{"compound": "tetragonal BaPd2InSb", "space_group": "P4/nmm, #129", "method": "r2SCAN meta-GGA", "interband ε2 (3 eV)": 6.2, "interband ε2 (5 eV)": 5.8}
{"compound": "La2Ni3Zn", "space_group": "Fmmm", "method": "r2SCAN meta-GGA", "shear modulus [GPa]": 11.2, "Young's modulus [GPa]": 32.2, "Poisson ratio": 0.43, "density [g/cm³]": 7.19, "hydrostatic bulk modulus [GPa]": 79.6, "universal anisotropy index": 1.5}
{"compound": "orthorhombic Ho4Zn5Ge6", "space_group": "Cmc21, #36", "method": "r2SCAN meta-GGA", "mean Bader basin volume (Ho) [Å³]": 16.7, "mean Bader basin volume (Zn) [Å³]": 15.6, "mean Bader basin volume (Ge) [Å³]": 24.6}
{"compound": "BiNiTe", "space_group": "Pmn21", "method": "r2SCAN meta-GGA", "interband ε2 (3 eV)": 16, "interband ε2 (5 eV)": 6.3}
{"compound": "K2NiF4-type calcium orthogermanate", "method": "r2SCAN shifted to the HSE06 gap", "refractive index at long wavelengths": 1.86, "electronic permittivity": 3.45, "refractive index at 589 nm": 1.88, "birefringence at long wavelengths": 0.027, "birefringence at 589 nm": 0.029, "Abbe number": 49}
{"compound": "tetragonal LaNiPdSnAs", "space_group": "P4/nmm, #129", "method": "r2SCAN meta-GGA", "absorption of a small sphere in water (400 to 700 nm) [μm²/μm³]": 20, "absorption of a small sphere in water (700 to 1350 nm) [μm²/μm³]": 6.1}
{"compound": "Y3Au4Ga7", "space_group": "C2/m", "method": "r2SCAN meta-GGA", "mean Bader basin volume (Y) [Å³]": 15.7, "mean Bader basin volume (Au) [Å³]": 25.3, "mean Bader basin volume (Ga) [Å³]": 16.9}
{"compound": "hexagonal CoRh", "space_group": "P-6m2, #187", "method": "r2SCAN meta-GGA", "formation energy [eV per atom]": 0.02}
{"compound": "cubic TiRuRhZn", "space_group": "F-43m, #216", "method": "r2SCAN meta-GGA", "nearest neighbours (Rh–Zn) [Å]": 2.62, "nearest neighbours (Ru–Zn) [Å]": 2.62, "nearest neighbours (Ti–Ru) [Å]": 2.62}
{"compound": "orthorhombic CaIr5Zn7", "space_group": "Imm2, #44", "method": "r2SCAN meta-GGA", "plasma frequency [eV]": 2.67, "rms Fermi velocity [×10⁵ m/s]": 2.73, "resistivity times mean free path [×10⁻¹⁶ Ω m²]": 21.7, "lowest plasma frequency [eV]": 1.92, "highest plasma frequency [eV]": 3.60, "resistivity times mean free path along best axis [×10⁻¹⁶ Ω m²]": 14.0}
{"compound": "monoclinic Ba2AlSe4", "space_group": "P21/m, #11", "method": "r2SCAN+rVV10", "states at the Fermi level [per eV per atom]": 0.073}
{"compound": "orthorhombic Y3AuS", "space_group": "Pnma, #62", "method": "r2SCAN+rVV10", "nearest neighbours (Y–S) [Å]": 2.72, "nearest neighbours (Y–Au) [Å]": 2.92}